DFT results

MnSr4O5 (P2_1/m) / r²SCAN+U / largest atomic magnetic moment: 4.28 μ_B / volume magnetization μ_0M: 0.00 T / lowest energy among non-FM spin configurations, referenced to FM: -5 meV per magnetic atom
Zr3NiS6 (R-3) / r2SCAN / largest atomic magnetic moment: 0.84 μ_B / volume magnetization μ_0M: 0.00 T / magnitude of the spin polarization at the Fermi level: 0.0 % / lowest energy among non-FM spin configurations, referenced to FM: -13 meV per magnetic atom
Be2EuLi2Si2 (R-3m) / r²SCAN+rVV10 (remark: the magnetic order is undecided) / largest atomic magnetic moment: 6.70 μ_B / volume magnetization μ_0M: 0.00 T / magnitude of the spin polarization at the Fermi level: 0.0 % / lowest energy among non-FM spin configurations, referenced to FM: -2 meV per magnetic atom
CrFeCl4 (P-1) / r²SCAN+U / largest atomic magnetic moment: 3.59 μ_B / volume magnetization μ_0M: 0.00 T / lowest energy among non-FM spin configurations, referenced to FM: -9 meV per magnetic atom
epsilon-iron monosilicide / r2SCAN (remark: the magnetic order is undecided) / largest atomic magnetic moment: 1.20 μ_B / volume magnetization μ_0M: 0.56 T / magnitude of the spin polarization at the Fermi level: 82 %; vs observed: FeSi (phase not stated): saturation moment per atom = 0.1 μB (5 K, disordered alloy, per Fe atom, magnetisation measurements)
Mn3O4 (manganomanganic oxide) (Pbam) / r2SCAN / largest atomic magnetic moment: 4.02 μ_B / volume magnetization μ_0M: 0.00 T / lowest energy among non-FM spin configurations, referenced to FM: -60 meV per magnetic atom; vs observed: Mn3O4 (body-centred tetragonal, I41/amd): saturation magnetisation = 0.274 T (0 K); Mn3O4 (hausmannite, I41/amd): ordered moment = 3.64 μB (for Mn, 4.7 K, octahedral B site)
Co3ZnO4 (Pmn2_1) / r2SCAN / largest atomic magnetic moment: 2.36 μ_B / volume magnetization μ_0M: 0.00 T / lowest energy among non-FM spin configurations, referenced to FM: -61.2 meV per magnetic atom
Co3Mn5Sb4 (R3m) / r2SCAN / largest atomic magnetic moment: 3.98 μ_B / volume magnetization μ_0M: 0.83 T / magnitude of the spin polarization at the Fermi level: 20 % / lowest energy among non-FM spin configurations, referenced to FM: -50 meV per magnetic atom